Within r²SCAN ΔSCF, an O atom (neighbours Zn at 2.00 Å (which has 4 O), In at 2.03 Å (6 O), In at 2.09 Å (5 O); 3.78 Å from the defect) at an O vacancy (charge 0; the missing O was bonded to 3 In; nearest metals In at 1.9 Å, In at 2.1 Å, In at 2.4 Å, Ga at 3.3 Å and Ga at 3.6 Å) in amorphous InGaZnO₄ with a low mass density of 4.75 g cm⁻³ (remark: not checked against measurements; a learned potential made the glass) is found to have an O 1s core-level shift (CLS) from the mean O binding energy in the pristine film of -0.93 eV.